DFT results

We ran SevenNet-0 (machine-learned potential) on Ca₅SrO₆ [C2/m] (-1.5% isotropic strain within the (001) plane) and found that its atomic volume is 14.4 Å^3/atom.

We ran rVV10 on ThMgBr₆ [P3̄1m] and found that its atomic volume is 34.0 Å^3/atom.

When Na3YO3 [Pm-3m] is calculated with LDA, the atomic volume is 13.7 Å^3/atom.

When luzonite-type In₀.₂₅Ga₀.₇₅As is calculated with WC, the atomic volume is 24.0 Å^3/atom.

When InNiY [P6̄2m] is calculated with OFR2, the atomic volume is 19.5 Å^3/atom.

We ran PBEsol on InZnAuHf [F4̄3m] and found that its atomic volume is 18.3 Å^3/atom.

When TaLuSe₄ [P2/c] (-2% [010] uniaxial strain) is calculated with r2SCAN, the atomic volume is 24.3 Å^3/atom.

We ran vdW-DF-C09 on wurtzite GaSb [P63mc] and found that its atomic volume is 29.3 Å^3/atom.